C$_{4}$H$_{2}$KN$_{5}$O$_{6}$ (space group P2$_{1}$/c, monoclinic)
functional: DFT-HSE06
calculated least direct gap: 2.88 eV
calculated band gap with spin-orbit coupling: 2.86 eV

Y$_{4}$Pt$_{3}$Si (space group Pmm2, orthorhombic)
functional: DFT-r2SCAN
remark: metallic, and in good metals electrons carry most of the heat
bulk over shear modulus: 3.36
longitudinal sound speed: 4.03 km/s
transverse sound speed: 1.86 km/s
mean sound speed: 2.09 km/s
Debye temperature: 222 K
minimum lattice thermal conductivity: 0.54 W/(m K)

HoCo2B2 (space group #139)
functional: DFT-r2SCAN
quadrupole coupling size (B): 0.979 MHz
highest NQR line (B): 0.489 MHz

AgCuSbO$_{4}$ (space group Imma, orthorhombic)
functional: r²SCAN+U
volume: 12.8 Å³ per atom

TiNi15Si4 (space group P4/mmm)
functional: DFT-r2SCAN
permittivity at 633 nm (ε1): -11
permittivity at 633 nm (ε2): 33

LaAg7Al5 (space group Imm2)
functional: DFT-r2SCAN
elastic constant (C11): 163 GPa
elastic constant (C12): 57.1 GPa
elastic constant (C13): 58.3 GPa
elastic constant (C22): 171 GPa
elastic constant (C23): 60.6 GPa
elastic constant (C33): 181 GPa

LiTl$_{2}$SrBr$_{5}$ (space group Cmc2$_{1}$, orthorhombic)
functional: r²SCAN+rVV10
electron effective mass: 0.45 electron masses

Ca$_{2}$Al$_{5}$ (space group C2/m, monoclinic)
functional: DFT-r2SCAN
states at the Fermi level per eV per atom of its element (Ca 3d): 0.29
states at the Fermi level per eV per atom of its element (Al 3p): 0.21

Rb2USe2Br2 (space group #139)
functional: r²SCAN+rVV10
electrons per atom (filled shells, Rb 4p): 6.0
band centre from the valence band top (filled shells, Rb 4p): -11.11 eV
electrons per atom (filled shells, U 6d): 2.4
electrons per atom (filled shells, U 5f): 2.9
band centre from the valence band top (filled shells, U 5f): -0.74 eV
electrons per atom (filled shells, Se 4p): 4.6

Ti$_{3}$ZnN (space group Cmcm, orthorhombic)
functional: DFT-r2SCAN
elastic constant (C44): 105 GPa
elastic constant (C55): 104 GPa
elastic constant (C66): 120 GPa

Sc6IrAs2 (space group P-62m)
functional: DFT-r2SCAN
plasma frequency: 2.04 eV
rms Fermi velocity: 2.62 ×10⁵ m/s
resistivity times mean free path: 32.2 ×10⁻¹⁶ Ω m²
lowest plasma frequency: 1.41 eV
highest plasma frequency: 2.92 eV
resistivity times mean free path along best axis: 15.9 ×10⁻¹⁶ Ω m²

Rb$_{2}$PbTe$_{3}$O$_{12}$ (space group R$\bar{3}$m, rhombohedral)
functional: DFT-r2SCAN
distance to the next valence band: 0.00 eV